Simulation summary

CuAu(101) on Ta2O5(111) (B-type pentoxide structure)
functional: r2SCAN+rVV10 with HSE06 band edges
electron barrier: 1.33 eV

Si(100) with a CaSi overlayer, with La segregation
functional: r2SCAN with HSE06 band edges
remark: this method failed its lab check
electron barrier: 0.39 eV
hole barrier: 0.73 eV

LaInO3(110) (Pnma) covered by Ti2AlN(0001) (P63/mmc)
functional: r2SCAN+rVV10 with HSE06 band edges
remark: this method failed a lab check: a barrier's change between two metals on one substrate
electron barrier: 1.00 eV
hole barrier: 3.35 eV

AlAs(001) with a Zn overlayer
functional: DFT-r2SCAN
interface energy: 0.62 J/m²

P6/mmm MgB2(0001) on Pmn21 Cu2HgSiS4(010)
functional: r2SCAN+rVV10
shortest distance across: 2.50 Å
interface dipole: -0.28 eV

Ge0.28125Si0.71875/Si0.84375Ge0.125Sn0.03125 interface grown on Si(001)
functional: HSE06 + spin-orbit coupling
electron barrier from the first layer into the second: -0.063 eV
hole barrier from the first layer into the second: 0.042 eV
calculated first layer's gap: 0.915 eV
calculated second layer's gap: 0.894 eV

H_i at the Al0.25Ga0.75N/GaN(0001) heterointerface, 2.85×10¹⁴ atoms/cm²
functional: DFT-HSE06
energy relative to the main interface site (as an interstitial, in the interior of GaN): 0.00 eV
energy relative to the main interface site (as an interstitial, in the interface): 0.00 eV
energy relative to the main interface site (as an interstitial, in the interior of Al0.25Ga0.75N): -0.02 eV

Sr2TiO4(001) (I4/mmm) grown on InP(100) (F-43m)
functional: r2SCAN+rVV10 with HSE06 band edges
valence offset (film less substrate): -2.32 eV
conduction offset (film less substrate): -0.17 eV

BaTiO3/YInO3 interface grown on PrScO3(001)
functional: a dielectric-dependent hybrid + spin-orbit coupling
hole barrier from the first layer into the second: 0.314 eV
calculated first layer's gap: 3.127 eV
calculated second layer's gap: 4.770 eV

KNbO3/AgNbO3 interface grown on GdScO3(001)
functional: a dielectric-dependent hybrid + spin-orbit coupling
remark: this method failed a lab check: barrier for electrons
electron barrier from the first layer into the second: 0.053 eV

InPS4(100) (I-4) covered by TiSi2(001) (Fddd)
functional: r2SCAN+rVV10 with HSE06 band edges
remark: this method failed a lab check: a barrier's change between two metals on one substrate
electron barrier: 1.76 eV
hole barrier: 1.70 eV

InP(110) (F-43m) grown on CdSe(110) (F-43m)
functional: r2SCAN+rVV10 with HSE06 band edges
remark: this method missed its lab check
conduction offset (film less substrate): 0.35 eV

Tl(0001) on PtSi(111) (MnP structure)
functional: r2SCAN+rVV10
work of separation: 1.43 J/m²
work of adhesion (at most twice the metal's surface energy): 0.94 J/m²
contact angle: 0 degrees
spacing: 1.93 Å

SnO(001) (P4/nmm) grown on Y3TaO7(010) (C2221)
functional: r2SCAN+rVV10
work of separation: 0.56 J/m²
shortest distance across: 3.00 Å
interface dipole: -0.02 eV

Ca3Ti2O7(100) (Cmc21) grown on BeTe(100) (F-43m)
functional: r2SCAN+rVV10
work of separation: 1.64 J/m²
shortest distance across: 1.50 Å
interface dipole: -3.55 eV

substitutional C at the SiO2/Si(001) interface, Si site, rough interface model, 1.69×10¹⁴ atoms/cm²
functional: DFT-r2SCAN
remark: energies inside the oxide are probably several eV too high; a lone dopant may differ; an idealized interface; this method failed its lab check
energy relative to the main interface site (in place of Si, in the interior of Si): 0.84 eV
energy relative to the main interface site (in place of Si, in the sixth atomic layer of Si): 0.74 eV
energy relative to the main interface site (in place of Si, in the third atomic layer of Si): 0.52 eV
energy relative to the main interface site (in place of Si, in the first atomic layer of Si): 2.86 eV
energy relative to the main interface site (in place of Si, in the second atomic layer of Si): 0.00 eV
energy relative to the main interface site (as an interstitial, in the interior of SiO2): 4.05 eV